At the AMSET without the carriers' screening of phonons (r2SCAN's bands fitted to HSE06's, with spin-orbit coupling) level, HgAs4 (P2_12_12_1) (temperature: 600, bands: hse06, carriers: electrons, doping: 19) shows an electron mobility at 600 K (AMSET) of 59 cm²/(V s), an AMSET-calculated n-type mobility at 600 K along the axis with the second-highest mobility of 63 cm²/(V s), a fraction of electron scattering due to polar phonons in the pure crystal at 600 K of 95 %, an intrinsic electron–polar-phonon scattering rate at 600 K of 67.9 per ps, a μe (n = 10¹⁹ cm⁻³, 600 K, AMSET) of 52 cm²/(V s) and an AMSET n-type conductivity at 600 K for n = 10¹⁹ cm⁻³ of 83 S/cm.
According to AMSET without the carriers' screening of phonons (r2SCAN's bands fitted to HSE06's, with spin-orbit coupling), Hg2Cd2ZnTe5 (I-4m2) has an electron mobility at 600 K (AMSET) of 441 cm²/(V s), a maximum n-type power factor at 600 K (AMSET) of 4.3 μW/(cm K²), a Seebeck coefficient calculated with AMSET at 600 K and an electron concentration of 10¹⁹ cm⁻³ of -94 μV/K, a peak n-type ZT at 600 K with an assumed lattice thermal conductivity of 0.22, an AMSET-calculated n-type mobility at 600 K along the axis with the second-highest mobility of 464 cm²/(V s) and an intrinsic electron–polar-phonon scattering rate at 600 K of 47.8 per ps.
According to AMSET without the carriers' screening of phonons (r2SCAN's bands fitted to HSE06's, with spin-orbit coupling), PdBr2 (Pnma) has an electron mobility at 600 K (AMSET) of 53 cm²/(V s), a maximum n-type power factor at 600 K (AMSET) of 16.5 μW/(cm K²), a Seebeck coefficient calculated with AMSET at 600 K and an electron concentration of 10¹⁹ cm⁻³ of -454 μV/K, a peak n-type ZT at 600 K with an assumed lattice thermal conductivity of 0.76, an AMSET-calculated n-type mobility at 600 K along the axis with the second-highest mobility of 56 cm²/(V s) and an intrinsic electron–polar-phonon scattering rate at 600 K of 36.9 per ps.
At the AMSET without the carriers' screening of phonons (r2SCAN's bands fitted to HSE06's, with spin-orbit coupling) level, Ra2AuP (Fm-3m) (temperature: 600, bands: hse06, carriers: electrons, doping: 19) shows an electron mobility at 600 K (AMSET) of 144 cm²/(V s), an AMSET-calculated n-type mobility at 600 K along the axis with the second-highest mobility of 144 cm²/(V s), a fraction of electron scattering due to polar phonons in the pure crystal at 600 K of 95 %, an intrinsic electron–polar-phonon scattering rate at 600 K of 69.2 per ps, a μe (n = 10¹⁹ cm⁻³, 600 K, AMSET) of 131 cm²/(V s) and an AMSET n-type conductivity at 600 K for n = 10¹⁹ cm⁻³ of 210 S/cm.
According to AMSET without the carriers' screening of phonons (r2SCAN's bands fitted to HSE06's, with spin-orbit coupling), sulvanite Cu3NbTe4 (temperature: 600, bands: hse06, carriers: electrons, doping: 19) has an electron mobility at 600 K (AMSET) of 49 cm²/(V s), an AMSET-calculated n-type mobility at 600 K along the axis with the second-highest mobility of 49 cm²/(V s), a fraction of electron scattering due to polar phonons in the pure crystal at 600 K of 78 %, an intrinsic electron–polar-phonon scattering rate at 600 K of 23.2 per ps, a μe (n = 10¹⁹ cm⁻³, 600 K, AMSET) of 29 cm²/(V s) and an AMSET n-type conductivity at 600 K for n = 10¹⁹ cm⁻³ of 47 S/cm.
At the AMSET without the carriers' screening of phonons (r2SCAN's bands fitted to HSE06's, with spin-orbit coupling) level, Tl2CdSiTe4 (I-42m) (temperature: 600, bands: hse06, carriers: electrons, doping: 19) shows an electron mobility at 600 K (AMSET) of 11 cm²/(V s), an AMSET-calculated n-type mobility at 600 K along the axis with the second-highest mobility of 11 cm²/(V s), a fraction of electron scattering due to polar phonons in the pure crystal at 600 K of 96 %, an intrinsic electron–polar-phonon scattering rate at 600 K of 256.4 per ps, a μe (n = 10¹⁹ cm⁻³, 600 K, AMSET) of 11 cm²/(V s) and an AMSET n-type conductivity at 600 K for n = 10¹⁹ cm⁻³ of 17 S/cm.
At the AMSET without the carriers' screening of phonons (r2SCAN's bands fitted to HSE06's, with spin-orbit coupling) level, InSe (Pnnm) (temperature: 600, bands: hse06, carriers: electrons, doping: 19) shows an electron mobility at 600 K (AMSET) of 76 cm²/(V s), an AMSET-calculated n-type mobility at 600 K along the axis with the second-highest mobility of 43 cm²/(V s), a fraction of electron scattering due to polar phonons in the pure crystal at 600 K of 93 %, an intrinsic electron–polar-phonon scattering rate at 600 K of 96.7 per ps, a μe (n = 10¹⁹ cm⁻³, 600 K, AMSET) of 67 cm²/(V s) and an AMSET n-type conductivity at 600 K for n = 10¹⁹ cm⁻³ of 108 S/cm.
At the AMSET without the carriers' screening of phonons (r2SCAN's bands fitted to HSE06's, with spin-orbit coupling) level, BiInSe3 (R3m) shows an electron mobility at 600 K (AMSET) of 34 cm²/(V s), a Seebeck coefficient calculated with AMSET at 600 K and an electron concentration of 10¹⁹ cm⁻³ of -229 μV/K, an AMSET-calculated n-type mobility at 600 K along the axis with the second-highest mobility of 40 cm²/(V s), an intrinsic electron–polar-phonon scattering rate at 600 K of 136.4 per ps, a fraction of electron scattering due to polar phonons in the pure crystal at 600 K of 88 % and a thermoelectric power factor (PF) anisotropy ratio, best/worst axis, with electron doping optimised for the best axis (AMSET, T = 600 K) of 14.0.
According to AMSET without the carriers' screening of phonons (r2SCAN's bands fitted to HSE06's, with spin-orbit coupling), SnGeS2 (Cmcm) has an electron mobility at 600 K (AMSET) of 23 cm²/(V s), a maximum n-type power factor at 600 K (AMSET) of 11.7 μW/(cm K²), a Seebeck coefficient calculated with AMSET at 600 K and an electron concentration of 10¹⁹ cm⁻³ of -355 μV/K, a peak n-type ZT at 600 K with an assumed lattice thermal conductivity of 0.46, an AMSET-calculated n-type mobility at 600 K along the axis with the second-highest mobility of 30 cm²/(V s) and an intrinsic electron–polar-phonon scattering rate at 600 K of 234.2 per ps.
According to AMSET without the carriers' screening of phonons (r2SCAN's bands fitted to HSE06's, with spin-orbit coupling), Y4C3 (I-43d) has an electron mobility at 600 K (AMSET) of 28 cm²/(V s), a maximum n-type power factor at 600 K (AMSET) of 9.1 μW/(cm K²), a Seebeck coefficient calculated with AMSET at 600 K and an electron concentration of 10¹⁹ cm⁻³ of -332 μV/K, a peak n-type ZT at 600 K with an assumed lattice thermal conductivity of 0.41, an AMSET-calculated n-type mobility at 600 K along the axis with the second-highest mobility of 28 cm²/(V s) and an intrinsic electron–polar-phonon scattering rate at 600 K of 128.8 per ps.
At the AMSET without the carriers' screening of phonons (r2SCAN's bands fitted to HSE06's, with spin-orbit coupling) level, In2AsP (P-4m2) shows an electron mobility at 600 K (AMSET) of 1358 cm²/(V s), a maximum n-type power factor at 600 K (AMSET) of 8.9 μW/(cm K²), a Seebeck coefficient calculated with AMSET at 600 K and an electron concentration of 10¹⁹ cm⁻³ of -88 μV/K, a peak n-type ZT at 600 K with an assumed lattice thermal conductivity of 0.41, an AMSET-calculated n-type mobility at 600 K along the axis with the second-highest mobility of 1363 cm²/(V s) and an intrinsic electron–polar-phonon scattering rate at 600 K of 17.3 per ps.
According to AMSET without the carriers' screening of phonons (r2SCAN's bands fitted to HSE06's, with spin-orbit coupling), Cu3Hg2Ga3Si4Te16 (P-4) (temperature: 600, bands: hse06, carriers: electrons, doping: 19) has an electron mobility at 600 K (AMSET) of 83 cm²/(V s), an AMSET-calculated n-type mobility at 600 K along the axis with the second-highest mobility of 92 cm²/(V s), a fraction of electron scattering due to polar phonons in the pure crystal at 600 K of 93 %, an intrinsic electron–polar-phonon scattering rate at 600 K of 58.8 per ps, a μe (n = 10¹⁹ cm⁻³, 600 K, AMSET) of 61 cm²/(V s) and an AMSET n-type conductivity at 600 K for n = 10¹⁹ cm⁻³ of 97 S/cm.
According to AMSET without the carriers' screening of phonons (r2SCAN's bands fitted to HSE06's, with spin-orbit coupling), InAsSe (Pnma) has an electron mobility at 600 K (AMSET) of 148 cm²/(V s), a Seebeck coefficient calculated with AMSET at 600 K and an electron concentration of 10¹⁹ cm⁻³ of -261 μV/K, an AMSET-calculated n-type mobility at 600 K along the axis with the second-highest mobility of 162 cm²/(V s), an intrinsic electron–polar-phonon scattering rate at 600 K of 53.9 per ps, a fraction of electron scattering due to polar phonons in the pure crystal at 600 K of 92 % and a thermoelectric power factor (PF) anisotropy ratio, best/worst axis, with electron doping optimised for the best axis (AMSET, T = 600 K) of 4.7.
At the AMSET without the carriers' screening of phonons (r2SCAN's bands fitted to HSE06's, with spin-orbit coupling) level, monoclinic Cu2GeS3 (Cc) shows an electron mobility at 600 K (AMSET) of 229 cm²/(V s), a Seebeck coefficient calculated with AMSET at 600 K and an electron concentration of 10¹⁹ cm⁻³ of -202 μV/K, an AMSET-calculated n-type mobility at 600 K along the axis with the second-highest mobility of 205 cm²/(V s), an intrinsic electron–polar-phonon scattering rate at 600 K of 23.6 per ps, a fraction of electron scattering due to polar phonons in the pure crystal at 600 K of 86 % and an AMSET n-type conductivity at 600 K for n = 10¹⁹ cm⁻³ of 205 S/cm.
At the AMSET without the carriers' screening of phonons (r2SCAN's bands fitted to HSE06's, with spin-orbit coupling) level, CsNaSn2Sb2 (R-3m) shows an electron mobility at 600 K (AMSET) of 70 cm²/(V s), a maximum n-type power factor at 600 K (AMSET) of 38.6 μW/(cm K²), a Seebeck coefficient calculated with AMSET at 600 K and an electron concentration of 10¹⁹ cm⁻³ of -385 μV/K, a peak n-type ZT at 600 K with an assumed lattice thermal conductivity of 1.22, an AMSET-calculated n-type mobility at 600 K along the axis with the second-highest mobility of 83 cm²/(V s) and an intrinsic electron–polar-phonon scattering rate at 600 K of 73.3 per ps.
According to AMSET without the carriers' screening of phonons (r2SCAN's bands fitted to HSE06's, with spin-orbit coupling), Cu3TaTe4 (Fmm2) has an electron mobility at 600 K (AMSET) of 39 cm²/(V s), a maximum n-type power factor at 600 K (AMSET) of 26.5 μW/(cm K²), a Seebeck coefficient calculated with AMSET at 600 K and an electron concentration of 10¹⁹ cm⁻³ of -477 μV/K, a peak n-type ZT at 600 K with an assumed lattice thermal conductivity of 1.06, an AMSET-calculated n-type mobility at 600 K along the axis with the second-highest mobility of 33 cm²/(V s) and an intrinsic electron–polar-phonon scattering rate at 600 K of 29.8 per ps.